Computed values

Formula & Case & Method & Remark & Result \\
\hline
amorphous In-Ga oxide (In:Ga = 2:1) & In atom (bonded to 5 O at 2.08 to 2.27 Å), defect-free, quenched sample 7 & r²SCAN with semicore states & such values missed their lab check, which had only other elements; a learned potential made the glass & quadrupole coupling C_Q of ¹¹⁵In -153 MHz \\
amorphous-phase In$_{2}$O$_{3}$ & In atom (bonded to 5 O; 3.28 Å from the defect) at interstitial H (charge -1; as H on metal; nearest metals In at 1.8 Å, In at 2.0 Å, In at 3.1 Å, In at 3.2 Å and In at 3.2 Å) & DFT (r2SCAN) & such values missed their lab check, which had only other elements; a learned potential made the glass; usually not the lowest form at this charge & quadrupole coupling C_Q of ¹¹⁵In 180 MHz; field-gradient asymmetry η 0.78 \\
In-Ga-Zn oxide (amorphous, 2:1:3 metal atomic ratio) & In atom (with a share of the trapped electrons; neighbours O at 2.12, 2.18 and 2.23 Å; nearest metal In at 3.05 Å; 3.04 Å from the defect) at an O vacancy holding one H (charge -1; as H on metal; the missing O was bonded to 2 In and 2 Zn; nearest metals Zn at 1.8 Å, Zn at 1.9 Å, In at 2.4 Å, In at 3.1 Å and Zn at 3.5 Å) & DFT (r2SCAN) & such values missed their lab check, which had only other elements; a learned potential made the glass; the structure isn't a minimum in HSE06; it may ionize in a larger cell; metals trap two of the electrons, and in HSE06 such forms are almost never as stable as charge +1 & quadrupole coupling C_Q of ¹¹⁵In 323 MHz; field-gradient asymmetry η 0.34 \\
amorphous In-Ga-Zn oxide (In:Ga:Zn = 3:1:1) & In atom (bonded to 6 O at 2.09 to 2.37 Å) (the higher in coupling of 2 such), defect-free, quenched sample 6 & LAK on r²SCAN geometries & such values missed their lab check, which had only other elements; a learned potential made the glass & quadrupole coupling C_Q of ¹¹⁵In 218 MHz \\
In-Ga-Zn oxide (amorphous, 10:1:1 metal atomic ratio) & In atom (bonded to 5 O; 3.58 Å from the defect) at an O vacancy holding one H (charge +1; as H on metal; the missing O was bonded to 2 Ga and 1 Zn; nearest metals Ga at 1.8 Å, Zn at 1.9 Å, Ga at 2.8 Å, Ga at 3.2 Å and In at 3.5 Å) & HSE06 on r²SCAN geometries & such values missed their lab check, which had only other elements; a learned potential made the glass & quadrupole coupling C_Q of ¹¹⁵In -338 MHz \\
a-InZnO (In:Zn = 5:1) & In atom (bonded to 6 O at 2.11 to 2.27 Å), quenched structure 7, no defects & r²SCAN with semicore states & such values missed their lab check, which had only other elements; a learned potential made the glass & quadrupole coupling C_Q of ¹¹⁵In 136 MHz \\
In-Ga-Zn oxide (amorphous, 3:2:1 metal atomic ratio) & In atom (bonded to 6 O; 3.65 Å from the defect) (the higher in coupling of 2 such) at interstitial H (charge -1; as H on metal; nearest metals Ga at 1.6 Å, Ga at 2.9 Å, In at 3.0 Å, Zn at 3.5 Å and Ga at 3.5 Å) & HSE06 on r²SCAN geometries & such values missed their lab check, which had only other elements; a learned potential made the glass; usually not the lowest form at this charge & quadrupole coupling C_Q of ¹¹⁵In 220 MHz \\
a-InGaO (In:Ga = 1:1) & In atom (bonded to 6 O; 3.71 Å from the defect) at interstitial H (charge -1; as H on metal; nearest metals Ga at 1.6 Å, In at 2.0 Å, Ga at 2.7 Å, In at 2.7 Å and Ga at 3.3 Å) & HSE06 on r²SCAN geometries & such values missed their lab check, which had only other elements; a learned potential made the glass; usually not the lowest form at this charge & quadrupole coupling C_Q of ¹¹⁵In -449 MHz \\
amorphous In-Ga-Zn oxide (In:Ga:Zn = 5:1:6) & In atom (with a share of the trapped electrons; neighbours O at 2.15, 2.17, 2.18, 2.22 and 2.29 Å; nearest metal In at 2.94 Å; 1.89 Å from the defect) at an O vacancy with one H 2.5 Å away (charge -1; as H on metal; the missing O was bonded to 2 In and 2 Zn; the metals nearest to the vacant site are In at 1.6 Å, In at 1.9 Å, In at 2.5 Å, Zn at 2.5 Å and Zn at 2.8 Å) & HSE06 on r²SCAN geometries & such values missed their lab check, which had only other elements; a learned potential made the glass; it may ionize in a larger cell; metals trap two of the electrons, and in HSE06 such forms are almost never as stable as charge +1; includes a lasting rearrangement of the glass & quadrupole coupling C_Q of ¹¹⁵In 94 MHz; field-gradient asymmetry η 0.66 \\
In-Ga-Zn oxide (amorphous, 2:3:1 metal atomic ratio) & In atom (with a share of the trapped electrons; neighbours O at 2.14, 2.16, 2.17 and 2.28 Å; nearest metal In at 2.95 Å; 1.53 Å from the defect) at an O vacancy with one H 3.4 Å away (charge -1; as H on metal; the missing O was bonded to 2 In, 1 Ga and 1 Zn; the metals nearest to the vacant site are In at 1.5 Å, In at 1.8 Å, In at 2.6 Å, In at 2.8 Å and Ga at 3.4 Å) & DFT (r2SCAN) & such values missed their lab check, which had only other elements; a learned potential made the glass; metals trap two of the electrons, and in HSE06 such forms are almost never as stable as charge +1 & quadrupole coupling C_Q of ¹¹⁵In -95 MHz; field-gradient asymmetry η 0.78 \\
a-InZnO (In:Zn = 2:1) & In atom (bonded to 6 O at 2.09 to 2.33 Å), quenched structure 3, no defects & LAK on r²SCAN geometries & such values missed their lab check, which had only other elements; a learned potential made the glass & quadrupole coupling C_Q of ¹¹⁵In 178 MHz \\